DFT results

Within DFT (r2SCAN), Sr2ThLi2S5 (C2/m, no. 12) is found to have a lowest zone-center optical phonon frequency (negative if imaginary) of 67.75 cm-1. Within PET-OMAD-S (machine-learned potential), GaB3As3Sb (P3m1, no. 156) is found to have a lowest zone-center optical phonon frequency (negative if imaginary) of 49.47 cm-1. Within DFT (r2SCAN), YZrF6 (Fm-3m, no. 225) (+1.5% strain along the [110] axis, no transverse cell relaxation) is found to have a lowest zone-center optical phonon frequency (negative if imaginary) of 62.26 cm-1. H3F2 (P1, no. 1) (at 3 gigapascals) was studied in rVV10, where its lowest zone-center optical phonon frequency (negative if imaginary) equals 45.90 cm-1. Within PET-OMAD-S (machine-learned potential), InAl2GaP2Sb2 (Pm, no. 6) is found to have a lowest zone-center optical phonon frequency (negative if imaginary) of 43.63 cm-1. La2FeAlO6 (I4/m) (+3% biaxial strain in the (001) plane, other dimensions held) was studied in hybrid DFT (HSE06) (remark: not the ground state), where its lowest zone-center optical phonon frequency (negative if imaginary) equals -107.2 cm-1. Cd2Be2S3Se (Amm2, no. 38) (at 2.5 gigapascals) was studied in DFT-PBEsol, where its lowest zone-center optical phonon frequency (negative if imaginary) equals 44.11 cm-1, its relative permittivity ε_r (electronic contribution, averaged over directions) equals 6.300 and its n_avg (long-wavelength limit, mean over directions) equals 2.510. Within PET-OMat-S (machine-learned potential), InB3P2Sb2 (P-4m2, no. 115) is found to have a lowest zone-center optical phonon frequency (negative if imaginary) of 76.79 cm-1. Within DFT-PBEsol, ScPtPd2 (P4/mmm, no. 123) (at 5 gigapascals) is found to have a lowest zone-center optical phonon frequency (negative if imaginary) of 137.5 cm-1. MgZnSi2Sb3P (P1, no. 1) (+0.8% strain applied along the [001] axis) was studied in PET-MAD-S 1.6+D3(BJ) (machine-learned potential), where its lowest zone-center optical phonon frequency (negative if imaginary) equals 60.10 cm-1. Within EAM (force field), PdPtAuCu2 (Cm, no. 8) is found to have a lowest zone-center optical phonon frequency (negative if imaginary) of 93.79 cm-1. Within PET-MAD-S 1.6 (machine-learned potential), WZnAl2 (I-4m2, no. 119) (at 10 gigapascals) is found to have a lowest zone-center optical phonon frequency (negative if imaginary) of 162.7 cm-1. Within DFT (r2SCAN), PbSn2S2Se (Cmc2_1, no. 36) is found to have a lowest zone-center optical phonon frequency (negative if imaginary) of 30.43 cm-1. Within hybrid DFT (HSE06), ZrTa2Rh9 (P-3m1, no. 164) is found to have a lowest zone-center optical phonon frequency (negative if imaginary) of 99.65 cm-1. Within r2SCAN+rVV10, Ge3Sc2Se2Te4 (R3m) is found to have a lowest zone-center optical phonon frequency (negative if imaginary) of 25.26 cm-1. Ca2Al2Se5 (P-3m1, no. 164) was studied in vdW-DF3-opt1, where its lowest zone-center optical phonon frequency (negative if imaginary) equals 36.85 cm-1. AgSO4 (P-1) was studied in DFT-PBEsol, where its lowest zone-center optical phonon frequency (negative if imaginary) equals 65.71 cm-1. Pd5Ge7 (I4mm, no. 107) was studied in DFT-PBEsol, where its lowest zone-center optical phonon frequency (negative if imaginary) equals 62.10 cm-1. ilmenite-type ZnSnO3 (+1.2% strain applied along the [0001] axis) was studied in WC, where its lowest zone-center optical phonon frequency (negative if imaginary) equals 121.7 cm-1. CsRbAg2Te2 (P-3m1) (on the lattice of CsKAg2Te2) was studied in DFT-PBEsol, where its lowest zone-center optical phonon frequency (negative if imaginary) equals 39.25 cm-1. Within MACE-MPA-0 (machine-learned potential), PdAl (P2_13, no. 198) (sheared by +2.25% between the [110] and [001] axes) is found to have a lowest zone-center optical phonon frequency (negative if imaginary) of 103.8 cm-1. Within GAM, HfMoNiSi2 (I-4m2, no. 119) is found to have a lowest zone-center optical phonon frequency (negative if imaginary) of 121.8 cm-1. RbLiCdO2 (C2/m) (+3% biaxial strain in the (001) plane) was studied in DFT-PBEsol, where its lowest zone-center optical phonon frequency (negative if imaginary) equals 51.51 cm-1. Within PET-MAD-S 1.6 (machine-learned potential), SrGeBr6 (Fm-3m, no. 225) is found to have a lowest zone-center optical phonon frequency (negative if imaginary) of -44.54 cm-1. HfTa2C2 (Immm, no. 71) was studied in DFT-PBEsol, where its lowest zone-center optical phonon frequency (negative if imaginary) equals 122.3 cm-1. Within DFT (r2SCAN), NbV2 (Fd-3m) is found to have a lowest zone-center optical phonon frequency (negative if imaginary) of 187.4 cm-1. Within SevenNet-l3i5 (machine-learned potential), ScPd5S (P4/mmm, no. 123) is found to have a lowest zone-center optical phonon frequency (negative if imaginary) of 80.20 cm-1. Within DFT (r2SCAN), MgFeF6 (R-3) is found to have a lowest zone-center optical phonon frequency (negative if imaginary) of -702.0 cm-1. Y2RuMg (P4/mmm, no. 123) was studied in MACE-MPA-0 (machine-learned potential), where its lowest zone-center optical phonon frequency (negative if imaginary) equals 78.34 cm-1. Within SOGGA, trigonal BaSi2 (P-3m1) (+1.5% biaxial strain in the (10-10) plane) is found to have a lowest zone-center optical phonon frequency (negative if imaginary) of 141.5 cm-1. Within SOGGA, layered LiNbO2 ((10-10) in-plane biaxial strain of +2%) is found to have a lowest zone-center optical phonon frequency (negative if imaginary) of 60.60 cm-1, a relative permittivity ε_r (electronic contribution, averaged over directions) of 8.520 and a n_avg (long-wavelength limit, mean over directions) of 2.919. ZnRh2In (Fm-3m, no. 225) was studied in DFT-PBEsol, where its lowest zone-center optical phonon frequency (negative if imaginary) equals 170.2 cm-1.